Calculated properties

solute Zr at the Σ9 (111)/(-1-15) asymmetric grain boundary ([1-10] tilt axis) in fcc copper (substituting for Cu 3.4 Å from the boundary plane, one solute atom per 1.00 nm²) was studied in r2SCAN (remark: this method missed its lab check), where its segregation energy from substitutional solution in bulk copper (negative when the solute is bound) equals -0.43 eV.